Crystal, Symmetry, Functional, Result
AuPd4Se8, #216, r²SCAN, unscreened intraband plasma energy 2.28 eV; lowest plasmon energy 18.25 eV; solar absorptance at zero transmittance 49 %; luminous transmittance T_lum for a 10 nm thin film 24 %; interband ε2 averaged over 800–2500 nm 18
Ga6Pt4Y, #187, r²SCAN, unscreened intraband plasma energy 5.09 eV; smallest principal Drude plasma energy ħω_p 4.52 eV; lowest plasmon energy 15.16 eV; plasmonic quality factor −ε1/ε2 at 633 nm 0.57; solar absorptance at zero transmittance 34 %; luminous transmittance T_lum for a 10 nm thin film 28 %
Mg8Cu2Ag, C2/m, r²SCAN, unscreened intraband plasma energy 6.48 eV; smallest principal Drude plasma energy ħω_p 6.24 eV; lowest plasmon energy 11.12 eV; plasmonic quality factor −ε1/ε2 at 633 nm 1.3; solar absorptance at zero transmittance 19 %; luminous transmittance T_lum for a 10 nm thin film 18 %
Zn2Pd3Ti, #123, r²SCAN, unscreened intraband plasma energy 4.77 eV; smallest principal Drude plasma energy ħω_p 4.54 eV; lowest plasmon energy 11.30 eV; plasmonic quality factor −ε1/ε2 at 633 nm 0.30; solar absorptance at zero transmittance 39 %; luminous transmittance T_lum for a 10 nm thin film 28 %
ZnLa12Si5, #71, r²SCAN, unscreened intraband plasma energy 1.69 eV; smallest principal Drude plasma energy ħω_p 1.44 eV; lowest plasmon energy 12.25 eV; plasmonic quality factor −ε1/ε2 at 633 nm 0.13; solar absorptance at zero transmittance 41 %; luminous transmittance T_lum for a 10 nm thin film 23 %
In4Au4Sr, #137, r²SCAN, unscreened intraband plasma energy 4.88 eV; smallest principal Drude plasma energy ħω_p 4.16 eV; lowest plasmon energy 10.15 eV; plasmonic quality factor −ε1/ε2 at 633 nm 0.73; solar absorptance at zero transmittance 27 %; luminous transmittance T_lum for a 10 nm thin film 24 %
NiMgAs, #166, r²SCAN, unscreened intraband plasma energy 4.30 eV; smallest principal Drude plasma energy ħω_p 4.15 eV; lowest plasmon energy 17.30 eV; solar absorptance at zero transmittance 56 %; luminous transmittance T_lum for a 10 nm thin film 46 %; width of the hyperbolic region 0.00 eV
Rh4Mn3V, #47, r²SCAN, unscreened intraband plasma energy 3.62 eV; smallest principal Drude plasma energy ħω_p 2.77 eV; lowest plasmon energy 9.20 eV; plasmonic quality factor −ε1/ε2 at 633 nm 0.11; solar absorptance at zero transmittance 38 %; luminous transmittance T_lum for a 10 nm thin film 17 %
W2NbTaB4, #25, r²SCAN, unscreened intraband plasma energy 6.17 eV; smallest principal Drude plasma energy ħω_p 5.38 eV; plasmonic quality factor −ε1/ε2 at 633 nm 0.13; solar absorptance at zero transmittance 39 %; luminous transmittance T_lum for a 10 nm thin film 26 %; width of the hyperbolic region 0.00 eV
YbTl, Pm-3m, r²SCAN, unscreened intraband plasma energy 5.09 eV; lowest plasmon energy 11.10 eV; plasmonic quality factor −ε1/ε2 at 633 nm 0.42; solar absorptance at zero transmittance 33 %; luminous transmittance T_lum for a 10 nm thin film 25 %; interband ε2 averaged over 800–2500 nm 42
Au2Cu3Sc4, #12, r²SCAN, unscreened intraband plasma energy 3.66 eV; smallest principal Drude plasma energy ħω_p 3.27 eV; lowest plasmon energy 12.03 eV; plasmonic quality factor −ε1/ε2 at 633 nm 0.35; solar absorptance at zero transmittance 43 %; luminous transmittance T_lum for a 10 nm thin film 39 %
AlTiLaGe2, #119, r²SCAN, unscreened intraband plasma energy 2.09 eV; smallest principal Drude plasma energy ħω_p 1.94 eV; lowest plasmon energy 15.03 eV; solar absorptance at zero transmittance 48 %; luminous transmittance T_lum for a 10 nm thin film 26 %; width of the hyperbolic region 0.00 eV
HfScBa2S6, #225, r2SCAN+rVV10, unscreened intraband plasma energy 2.26 eV; lowest plasmon energy 0.95 eV; width of the transparent window on the high-energy side of the plasmon 1.03 eV; solar absorptance at zero transmittance 75 %; luminous transmittance T_lum for a 10 nm thin film 71 %; interband ε2 averaged over 800–2500 nm 0.56
WTiP2, #44, r²SCAN, unscreened intraband plasma energy 1.56 eV; smallest principal Drude plasma energy ħω_p 0.99 eV; lowest plasmon energy 21.73 eV; solar absorptance at zero transmittance 49 %; luminous transmittance T_lum for a 10 nm thin film 20 %; width of the hyperbolic region 0.00 eV
Ba2Pd6InSn, C2/m, r²SCAN, unscreened intraband plasma energy 3.04 eV; smallest principal Drude plasma energy ħω_p 2.54 eV; lowest plasmon energy 8.67 eV; solar absorptance at zero transmittance 46 %; luminous transmittance T_lum for a 10 nm thin film 25 %; width of the hyperbolic region 0.00 eV
Sc2BaS3, #164, r²SCAN, unscreened intraband plasma energy 4.12 eV; smallest principal Drude plasma energy ħω_p 3.67 eV; lowest plasmon energy 2.21 eV; width of the transparent window on the high-energy side of the plasmon 0.00 eV; plasmonic quality factor −ε1/ε2 at 633 nm 0.95; solar absorptance at zero transmittance 45 %